Computed values

r²SCAN+rVV10 gives S-site P (site 2 of 3) in W3NbS3Se5 (space group Pm, No. 6) (1 of 6 replaced) a density of electronic states g(E) within roughly 0.4 eV on either side of the Fermi level of 0.361 states/eV per atom.